When TiMoCN (P3m1) (+0.5% strain applied along the [11̄00] axis) is calculated with CHGNet 0.3.0 (machine-learned potential), the energy difference ΔE with respect to the unstrained lattice is 0.031 meV atom⁻¹ and the applied uniaxial stress (σ > 0 for tension) is 0.892 GPa.
We ran GGA-PBE on V₃Cu₃Sn₂ (P6̄m2) and found that its volumetric mass density is 7.870 g/cm³, its mean NN distance is 2.575 Å, its lattice parameter a is 5.577 Å, its length of lattice vector c is 4.551 Å and its average nearest-neighbor distance at the 12-coordinate V site is 2.777 Å.
We ran Stillinger-Weber (force field) on Cd₂HgTe₃ (C222) and found that its volume is 33.9 Å^3/atom.
When In₄AlBAs₆ (P3m1) is calculated with LAK (remark: doubtful: it includes the strain energy of another functional's geometry), the formation energy from the elements is -0.17 eV per atom.
We ran GGA-PBEsol on ThSb₂ (P4/nmm) and found that its lowest q = 0 optical phonon frequency ν_opt (minus sign if imaginary) is 48.13 cm^-1.
When HfTa₂N₃ (P3̄m1) is calculated with r²SCAN, the volumetric mass density is 14.77 g/cm³, the mean NN distance is 2.215 Å, the lattice parameter a is 3.137 Å, the length of lattice vector c is 7.683 Å and the average nearest-neighbor distance at the 6-coordinate Ta site is 2.212 Å.
We ran GGA-PBEsol on KBiTi₂O₆ (Pmm2) (remark: doubtful) and found that its length of lattice vector c is 4.237 Å.
When CaCo₂CO (Fmmm) is calculated with GGA-PBE, the volumetric mass density is 4.275 g/cm³, the mean NN distance is 1.997 Å, the lattice parameter a is 7.682 Å, the unit-cell parameter b is 8.616 Å, the length of lattice vector c is 8.729 Å and the average nearest-neighbor distance at the 16-coordinate Ca site is 3.028 Å.
We ran GGA-PBEsol on sulvanite Cu₃NbTe₄ (P4̄3m) and found that its computed Eg (direct) is 1.371 eV.
We ran GGA-PBE on Ga₂AlPAs₂ (P3m1) ((0001) plane strained biaxially by -1%) and found that its volume is 22.3 Å^3/atom.
When cubic perovskite NdCoO₃ is calculated with GGA-PBE (remark: not the ground state), the density of states within about 0.2 eV of the Fermi energy is 2.174 states/eV per atom, the near-EF spin polarization is 28.60 % and the largest atomic spin magnetic moment is 2.917 Bohr magnetons.
When WMoP₃As (Cm) is calculated with TPSS (remark: doubtful: it includes the strain energy of another functional's geometry), the formation energy from the elements is -0.37 eV per atom.